Formula, Functional, Result
δ-Ni₂Si (001) on top of orthorhombic PbBr₂ (100), r2SCAN+rVV10, shortest film–substrate distance 2.32 Å; interfacial dipole -1.25 eV
P42/mnm MoO2(001) on I-4 ZnAl2Se4(100), r2SCAN+rVV10, shortest film–substrate distance 2.72 Å; interfacial dipole -0.0810 eV
B2 VTc (100) on top of orthorhombic LaAsTe (101), r2SCAN+rVV10, shortest film–substrate distance 2.49 Å; interfacial dipole 0.112 eV
Fm-3m LaMg3(111) on Pnma Fe3C(010), r2SCAN+rVV10, shortest film–substrate distance 2.18 Å
hexagonal Dy (101̄0) on top of monoclinic TaON (100), r2SCAN+rVV10, shortest film–substrate distance 2.14 Å; interfacial dipole -1.83 eV
"fcc Pt (111) on top of tetragonal InGaAs₂ (100) [zincblende (110)], fit 4", r2SCAN+rVV10, shortest film–substrate distance 2.35 Å; interfacial dipole 1.54 eV
Fm-3m Ag(111) on Cmc21 Rb2Se3(110), r2SCAN+rVV10, shortest film–substrate distance 2.63 Å; interfacial dipole 1.05 eV
tetragonal Ti₄O₅ (001) on top of cubic BaZrO₃ (100), r2SCAN+rVV10, shortest film–substrate distance 2.03 Å; interfacial dipole -0.414 eV
hexagonal Dy (101̄1) on top of cubic KHgF₃ (110), r2SCAN+rVV10, shortest film–substrate distance 2.05 Å; interfacial dipole -1.61 eV
hexagonal Re (0001) on top of cubic RuSi (100), r2SCAN+rVV10, shortest film–substrate distance 2.42 Å; interfacial dipole 0.309 eV
fcc Ag (111) on top of tetragonal Ca₂ZnN₂ (001), r2SCAN+rVV10, shortest film–substrate distance 2.54 Å; interfacial dipole 2.31 eV
orthorhombic Cu₂SnTe₃ (101) on top of trigonal Ge₂Sb₂Te₅ (0001), r2SCAN+rVV10, shortest film–substrate distance 3.18 Å; interfacial dipole -0.189 eV
tetragonal InGaAs₂ (100) [zincblende (110)] on top of zinc-blende AlSb (100), r2SCAN+rVV10, shortest film–substrate distance 2.40 Å; interfacial dipole -0.641 eV
"hexagonal SrAg₅ (101̄0) on top of hexagonal MoS₂ (0001), fit 2", r2SCAN+rVV10, shortest film–substrate distance 2.83 Å; interfacial dipole -1.67 eV
rock-salt GdSb (100) on top of trigonal SrMg₂N₂ (0001), r2SCAN+rVV10, shortest film–substrate distance 2.35 Å; interfacial dipole 1.93 eV
tetragonal Ba₂Nb₅O₉ (001) on top of cubic InSb (100), r2SCAN+rVV10, shortest film–substrate distance 3.53 Å; interfacial dipole -1.81 eV